First-principles data

Task: estimate the B2GP-PLYP-D3(BJ)//ωB97X-D3(BJ) result for the gas-phase dissociative electron attachment e⁻ + SiH2BrI → SiHBrI + H⁻ (remark: not checked against measurements).
Answer: 0 K thermochemical threshold energy 3.13 eV

Task: estimate the r²SCAN+rVV10 result for lone Nb atom on a substrate-free pristine 1T-TiS2 single layer (at its adsorption site) (remark: this method missed its lab check).
Answer: perpendicular distance from the mid-plane of the sheet 2.29 Å

Q: What does r²SCAN+rVV10 give for the band of the antisymmetric C-H stretch of CH3 bonded to N (the higher in wavenumber of 2 such; 2 modes per cell) at the reacting site after the step N-H* + Hf(NEtMe)4 → N-Hf(NEtMe)3* + HNEtMe on AlN(10-10), with one NH2 on each top Al and one H on each top N (0.9 nm² cell) (remark: the product may have lower forms)?
A: The average length of the stretching bonds is 1.094 Å.

Q: What does PBEsol ΔSCF on r²SCAN+rVV10 geometries give for a surface Mo atom (bonded to 10 Mo, and to Ru of the adsorbate; 0.1 Å above the adsorbate-free surface's top heavy atom; one of 4 alike) beside the adsorbed product of the step RuCp2 → Ru(C5H5)* + C5H5* on bare Mo(110) (coverage 0.89 per nm²) (remark: its lab check passed, but had no case like this; the product may have lower forms)?
A: The molybdenum 3d5/2 electron binding energy below the Fermi level after calibration against a single experimental peak is 227.79 eV and the binding energy offset of the molybdenum 3d5/2 photoemission peak from the substrate's own peak is -0.11 eV.

Task: estimate the r²SCAN result for Sc3P2 (Pnma) (r2SCAN structure, axes b < a < c).
Answer: mean Fermi velocity v_F 2.42 ×10⁵ m/s

Task: estimate the HISS result for interstitial oxygen in sapphire (alumina) (spin magnetic moments of 1 and 0 μB in charge states +1 and 0, respectively) (remark: the carrier changes its orbital on the way; such barriers missed their lab check, and real ones can be far lower).
Answer: Marcus barrier for hole capture in charge state 0 0.00 eV

Task: estimate the harmonic transition-state theory on optB88-vdW//rev-vdW-DF2 result for the elementary step Ti(NH)Cl4* → Ti(NH)Cl3* + Cl* at the N/Ti-terminated (100) surface of TiN (remark: the same calculation in rev-vdW-DF2 missed its lab check on barriers).
Answer: log10 of the forward rate coefficient in s⁻¹ at 200 °C 7.5, log10 of the forward rate coefficient in s⁻¹ at 300 °C 8.4, log10 of the forward rate coefficient in s⁻¹ at 400 °C 9.1 and log10(k_rev/s⁻¹) at 300 °C, per site at unit coverages 1.7

Q: What does HSE06 (relaxed in HSE06) give for an interstitial O2 molecule in amorphous In-Ga-Zn oxide (In:Ga:Zn = 2:1:1) (at a site beside a void where it rests at charge 0 as a triplet O2 molecule, with O bonded to no metal, and O bonded to no metal) (remark: a learned potential made the glass; not checked against measurements, and a related check on crystals missed; one site in one model)?
A: The effective correlation energy U is 0.46 eV.

Q: What does r²SCAN ΔSCF give for an O atom (of a hydroxyl; neighbours Ga at 1.89 Å (which has 4 O), Zn at 2.15 Å (5 O); H at 0.967 Å; 0.97 Å from the defect) at interstitial H (charge +1; as a hydroxyl; nearest metals Ga at 2.3 Å, Zn at 2.6 Å, Ga at 2.9 Å, In at 3.1 Å and Ga at 3.2 Å) in amorphous In-Ga-Zn oxide (In:Ga:Zn = 2:2:1) (remark: a learned potential made the glass; includes a lasting rearrangement of the glass; without the cell's charged background, about 0.2 eV higher per unit of positive charge)?
A: The O 1s core-level shift (CLS) from the mean O binding energy in the pristine film is 1.72 eV.

Q: What does r²SCAN+rVV10 give for a full inhibitor layer of butanethiol (bound by BuSH + OH* → C4H9S* + H2O) on amorphous HfO2 surface with an OH density of 6.7 nm⁻² (1.19 nm² supercell, coverage of 3.3 molecules/nm²) (remark: one patch of a glass that a learned potential made)?
A: The highest occupied level of the slab relative to vacuum is -5.71 eV and the E_CBM − E_vac of the slab is -1.85 eV.

Task: estimate the r²SCAN ΔSCF on r²SCAN+rVV10 geometries result for an O atom (in C6H15O3Si; bonded to C and Si; accepting an H bond from O; one of 2 alike) of the adsorbed product of the step O-H* + Si(OEt)4 → O-Si(OEt)3* + EtOH on amorphous InGaZnO4 with 6.9 OH per nm² (coverage 0.86 per nm²) (remark: its lab check passed, but had no case like this; one small patch, and a learned potential made the glass; the surface is metastable, as it has a lower form; the product may have lower forms).
Answer: BE(O 1s) relative to E_vac of the surface prior to adsorption (single-line experimental calibration) 537.13 eV, binding energy offset of the oxygen 1s photoemission peak from the substrate's own peak 2.58 eV, O 1s CLS in the initial-state approximation, relative to the substrate peak 0.85 eV and relaxation contribution to the O 1s chemical shift with respect to the substrate peak 1.73 eV

Q: What does r²SCAN+rVV10 on rescaled rev-vdW-DF2 geometries give for S in place of one Al atom 2.8 Å below the Al-terminated RuAl(100) surface (remark: the same calculation in rev-vdW-DF2 missed its lab check on pure metals)?
A: The substitution energy of S for Al (S referenced to gas-phase H2S minus H2, Al to solid Al) is 2.01 eV and the E_seg (vs. equivalent site 5.8 Å deep, negative when this site is preferred) is 0.49 eV.

Q: What does r²SCAN-D4//ωB97X-D3(BJ) give for the gas-phase dissociative ionization e⁻ + YCl3(OH2) → YCl2(OH2)⁺ + Cl + 2 e⁻ (remark: not checked against measurements)?
A: The 0 K thermochemical threshold energy is 11.23 eV.

Q: What does r²SCAN+rVV10 give for an Al atom (in C4H10Al; bonded to 2 C, and to O of the surface) of reacted AlEt3 (split into C4H10Al (on O) and C2H5 (on Si)) on dried amorphous SiO2 substrate with exposed, strained silicon sites and 1.4 × 10¹⁴ free OH groups per cm² (at a coverage of 0.69/nm²) (remark: one small patch, and a learned potential made the glass; the surface is metastable, as it has a lower form; other products may be lower)?
A: The shortest Al-C bond distance is 1.95 Å, the distance from Al to its farthest bonded C neighbor is 1.96 Å, the adsorbate–substrate bond distance d(Al–O) is 1.71 Å and the Δz above the uppermost heavy atom of the adsorbate-free surface is 0.6 Å.

Task: estimate the r²SCAN result for polar Pca2₁ ZrO2 containing Co on 3.12% of cation sites together with compensating O-site vacancies on 1.56% of O sites (zero external stress, random alloy modelled by one Zr31CoO63 SQS) (remark: not checked against measurements).
Answer: lattice parameter a 5.278 Å, b-axis lattice parameter 5.070 Å and unit-cell edge c 5.106 Å

Task: estimate the LAK result for substitutional Cl at the O site in orthorhombic Hf0.5Zr0.5O2 between TiN(111) electrodes with an excess of 5.6 O per nm² (7.3 Å from the surface atomic plane of the electrode at interface 1, on an orthorhombic Hf0.5Zr0.5O2 site coordinated to 2 Hf and 1 Zr, areal concentration 6.3×10¹³ cm⁻²) (remark: one site in one model; the oxide holds a little charge at the Fermi level).
Answer: charge state at the electrode Fermi level -1 e

Q: What does RPBE//rev-vdW-DF2 give for the reaction Rh(cod)(Cp)* + H* → Rh(cod)* + CpH* on Rh(111) precovered with 5.1 H per nm² (1.57 nm² cell, cod: 1,5-cyclooctadiene) (remark: the path may rise further; a lower path may have been missed; only an estimate, as no saddle converged)?
A: The barrier height from the separately adsorbed reactants is 0.69 eV.

Q: What does PBEsol + Boltzmann transport with electron-phonon scattering give for cubic Li2PdAl (F-43m, no. 216) (remark: the same calculation in r2SCAN missed its lab check on Hall coefficients for a constant mean free path)?
A: The ordinary Hall coefficient R_0 in the weak-field limit at 295 K (negative for electron-like carriers) is 0.607 ×10⁻¹⁰ m³/C and the 295 K carrier Hall mobility (phonon scattering only) is 8.4 cm²/Vs.

Q: What does r²SCAN+rVV10 give for a parallel bilayer of SnSe2 on GaSe midway between AbbA BcA and AbbA CaB stacking (stacking listed bottom to top, anions in uppercase, layers strained to a common in-plane lattice constant) (remark: not checked against measurements)?
A: The stacking energy ΔE referenced to AbbA BcA is 16.73 meV per unit cell, the interlayer gap Δz between the interfacial atomic planes is 3.360 Å and the electrostatic potential jump from the vacuum below to the vacuum above is -38.7 mV.

Task: estimate the r²SCAN ΔSCF on HSE06 geometries result for a Ge atom (bonded to 4 O at 1.73 to 1.78 Å; 4.9 Å into the amorphous GeO2 from the interface) in a stack of nitrided GeO2/Ge(001) (remark: atoms' shifts narrowly missed their lab check; one small model of the interface; a final state kept from drawing electrons into an empty level; includes this model's interface dipole).
Answer: Ge 2p BE shift (reference: mean Ge⁰ peak position inside the Ge layer) 2.37 eV

Q: What does ωB97M-V/SMD//B3LYP-D4 with no outer waters give for [Al(C2H6O2)(H2O)5]³⁺(aq) (octahedral, singlet, ligand bound by 1 alcohol OH, protonated at alcohol O and coordinated alcohol O; ligand, in any protonation state: ethylene glycol)?
A: The intrinsic atomic orbital (IAO) charge of the Al atom is 1.57 e, the intrinsic atomic orbital charge on the ethylene glycol ligand is 0.36 e, the average intrinsic atomic orbital (IAO) charge per coordinated water molecule is 0.21 e and the most positive IAO partial charge among the hydrogen atoms is 0.461 e.

Q: What does r²SCAN give for interstitial O in amorphous In-Ga-Zn oxide (In:Ga:Zn = 3:1:1) (charge -2, as an oxide ion, with O bonded to In at 2.07 Å, In at 2.12 Å, In at 2.16 Å) (remark: a learned potential made the glass)?
A: The harmonic wavenumber of the highest localised defect vibration (host immobilised) is 575 cm^-1 and the Bader effective charge of that O is -1.27 e.

Q: What does r²SCAN+rVV10//rev-vdW-DF2 give for the reaction AlH2(N(CH3)3)* → AlH2* + N(CH3)3* on Al-terminated Al3Ti(110) (remark: this method puts whole depositions too far uphill)?
A: The surface reaction energy ΔE, each adsorbate in its own cell is 0.18 eV.

Q: What does binary-encounter-Bethe (BEB) theory on Hartree-Fock orbitals with an ωB97M-V threshold give for gaseous SnCl4(OMe2) (name: tetrachloro(dimethyl ether)tin) (remark: not checked against measurements)?
A: The 12 eV total electron ionisation (EI) cross-section is 0.218 Å², the 15 eV total electron ionisation (EI) cross-section is 2.14 Å², the 20 eV total electron ionisation (EI) cross-section is 7.19 Å², the 30 eV total electron ionisation (EI) cross-section is 14.5 Å², the 50 eV total electron ionisation (EI) cross-section is 20.6 Å² and the 70 eV total electron ionisation (EI) cross-section is 21.9 Å².